Simulation summary

Crystal  Case  Functional  Remark  Result
amorphous Ga-Zn-O with Ga:Zn = 5:1  O atom (bonded to 3 Ga; 3.23 Å from the defect) at an O vacancy (charge +2; the missing O was bonded to 2 Ga and 1 Zn; nearest metals Ga at 1.8 Å, Zn at 2.4 Å, Ga at 2.5 Å, Ga at 3.2 Å and Ga at 3.5 Å)  DFT-r2SCAN  such values missed their lab check; a learned potential made the glass  quadrupole coupling C_Q of ¹⁷O 4.02 MHz; field-gradient asymmetry η 0.15
amorphous In-Zn oxide (In:Zn = 1:5)  O atom (bonded to 1 In and 3 Zn; 2.52 Å from the defect) at interstitial H (charge -1; as a hydroxyl; nearest metals Zn at 2.4 Å, Zn at 2.4 Å, In at 2.6 Å, Zn at 2.7 Å and In at 2.9 Å)  HSE06 on r2SCAN geometries  such values missed their lab check; a learned potential made the glass; it may ionize in a larger cell; metals trap two of the electrons, and in HSE06 such forms are almost never as stable as charge +1  quadrupole coupling C_Q of ¹⁷O 4.13 MHz
amorphous Ga-Zn-O with Ga:Zn = 1:2  O atom (bonded to 2 Ga and 1 Zn; 3.44 Å from the defect) at an O vacancy holding one H (charge +1; as H on metal; the missing O was bonded to 4 Zn; nearest metals Zn at 1.7 Å, Zn at 1.9 Å, Zn at 2.1 Å, Zn at 2.4 Å and Zn at 3.4 Å)  HSE06 on r2SCAN geometries  such values missed their lab check; a learned potential made the glass; the sign means little, as η is near 1  quadrupole coupling C_Q of ¹⁷O 4.66 MHz
amorphous Ga-Zn-O with Ga:Zn = 1:1  O atom (bonded to 1 Ga and 2 Zn at 1.84 to 1.95 Å), defect-free, melt-quenched sample 5  r2SCAN with semicore states  such values missed their lab check; a learned potential made the glass  quadrupole coupling C_Q of ¹⁷O 5.34 MHz
amorphous In-Ga-Zn oxide (In:Ga:Zn = 1:4:1)  O atom (bonded to 3 Ga; 2.62 Å from the defect) at an O vacancy (charge +2; the missing O was bonded to 2 Ga and 1 Zn; nearest metals Ga at 2.2 Å, Zn at 2.5 Å, Ga at 2.9 Å, Ga at 3.0 Å and Ga at 3.2 Å)  HSE06 on r2SCAN geometries  such values missed their lab check; a learned potential made the glass; includes a lasting rearrangement of the glass  quadrupole coupling C_Q of ¹⁷O 5.82 MHz
amorphous In$_{2}$O$_{3}$  O atom (bonded to 3 In; 2.52 Å from the defect) at an O vacancy holding two H (charge 0; as two H on metals; the missing O was bonded to 3 In; nearest metals In at 2.2 Å, In at 2.3 Å, In at 2.4 Å, In at 3.2 Å and In at 3.2 Å)  DFT-r2SCAN  such values missed their lab check; a learned potential made the glass  quadrupole coupling C_Q of ¹⁷O 5.11 MHz; field-gradient asymmetry η 0.38
amorphous InGaZnO_x (In/Ga/Zn molar ratio 1/3/2)  O atom (bonded to 2 In and 1 Ga; 3.15 Å from the defect) at interstitial H (charge -1; as a hydroxyl; nearest metals Ga at 2.4 Å, Zn at 2.4 Å, In at 2.7 Å, Ga at 3.0 Å and Ga at 3.0 Å)  HSE06 on r2SCAN geometries  such values missed their lab check; a learned potential made the glass; metals trap two of the electrons, and in HSE06 such forms are almost never as stable as charge +1  quadrupole coupling C_Q of ¹⁷O 5.17 MHz
amorphous In-Ga-O with In:Ga = 1:5  O atom (bonded to 3 Ga; 3.42 Å from the defect) at interstitial H (charge -1; as a hydroxyl; nearest metals Ga at 2.3 Å, Ga at 2.5 Å, Ga at 2.6 Å, Ga at 2.7 Å and Ga at 2.9 Å)  LAK on r2SCAN geometries  such values missed their lab check; a learned potential made the glass; metals trap two of the electrons, and in HSE06 such forms are almost never as stable as charge +1; includes a lasting rearrangement of the glass  quadrupole coupling C_Q of ¹⁷O 5.53 MHz
amorphous In-Zn-O with In:Zn = 1:2  O atom (bonded to 2 In and 1 Zn at 1.95 to 2.10 Å), defect-free, melt-quenched sample 7  r2SCAN with semicore states  such values missed their lab check; a learned potential made the glass  quadrupole coupling C_Q of ¹⁷O 4.85 MHz
amorphous InGaZnO_x (In/Ga/Zn molar ratio 3/2/1)  O atom (bonded to 3 In; 3.24 Å from the defect) at interstitial H (charge -1; as a hydroxyl; nearest metals Ga at 2.6 Å, Ga at 2.6 Å, In at 2.6 Å, Ga at 2.6 Å and In at 2.7 Å)  HSE06 on r2SCAN geometries  such values missed their lab check; a learned potential made the glass; it may ionize in a larger cell; metals trap two of the electrons, and in HSE06 such forms are almost never as stable as charge +1  quadrupole coupling C_Q of ¹⁷O 4.54 MHz
amorphous InGaZnO_x (In/Ga/Zn molar ratio 5/1/3)  O atom (bonded to 1 In, 1 Ga and 2 Zn; 3.93 Å from the defect) at interstitial H (charge -1; as a hydroxyl; nearest metals Ga at 2.3 Å, Zn at 2.4 Å, In at 2.7 Å, Zn at 2.8 Å and In at 2.9 Å)  DFT-r2SCAN  such values missed their lab check; a learned potential made the glass; it may ionize in a larger cell; metals trap two of the electrons, and in HSE06 such forms are almost never as stable as charge +1; includes a lasting rearrangement of the glass  quadrupole coupling C_Q of ¹⁷O -1.55 MHz; field-gradient asymmetry η 0.47
amorphous In-Ga-O with In:Ga = 2:1  O atom (bonded to 4 In; 3.71 Å from the defect) at interstitial H (charge -1; as a hydroxyl; nearest metals Ga at 2.3 Å, In at 2.4 Å, In at 2.5 Å, In at 2.7 Å and In at 2.8 Å)  HSE06 on r2SCAN geometries  such values missed their lab check; a learned potential made the glass; it may ionize in a larger cell; metals trap two of the electrons, and in HSE06 such forms are almost never as stable as charge +1  quadrupole coupling C_Q of ¹⁷O 1.64 MHz
amorphous InGaZnO_x (In/Ga/Zn molar ratio 2/1/3)  O atom (bonded to 2 In and 2 Zn; 2.74 Å from the defect) at an O vacancy (charge +2; the missing O was bonded to 2 In and 2 Zn; nearest metals Zn at 2.1 Å, In at 2.3 Å, In at 2.3 Å, Zn at 2.4 Å and Zn at 3.5 Å)  HSE06 on r2SCAN geometries  such values missed their lab check; a learned potential made the glass  quadrupole coupling C_Q of ¹⁷O 2.51 MHz
amorphous Ga$_{2}$O$_{3}$  O atom (bonded to 3 Ga; 2.78 Å from the defect) at an O vacancy (charge 0; the missing O was bonded to 3 Ga; nearest metals Ga at 1.4 Å, Ga at 1.7 Å, Ga at 2.3 Å, Ga at 3.3 Å and Ga at 3.4 Å)  LAK on r2SCAN geometries  such values missed their lab check; a learned potential made the glass; includes a lasting rearrangement of the glass  quadrupole coupling C_Q of ¹⁷O 4.91 MHz
amorphous InGaZnO_x (In/Ga/Zn molar ratio 10/1/1)  O atom (bonded to 3 In and 1 Zn; 3.08 Å from the defect) at an O vacancy (charge +2; the missing O was bonded to 3 In and 1 Zn; nearest metals In at 2.0 Å, Zn at 2.2 Å, In at 2.2 Å, In at 2.9 Å and Zn at 3.1 Å)  LAK on r2SCAN geometries  such values missed their lab check; a learned potential made the glass; includes a lasting rearrangement of the glass  quadrupole coupling C_Q of ¹⁷O 1.24 MHz
amorphous In-Zn-O with In:Zn = 2:1  O atom (bonded to 3 In and 1 Zn; 2.27 Å from the defect) at interstitial H (charge +1; as a hydroxyl; nearest metals Zn at 2.4 Å, In at 2.6 Å, Zn at 2.8 Å, In at 2.9 Å and In at 2.9 Å)  LAK on r2SCAN geometries  such values missed their lab check; a learned potential made the glass  quadrupole coupling C_Q of ¹⁷O 1.98 MHz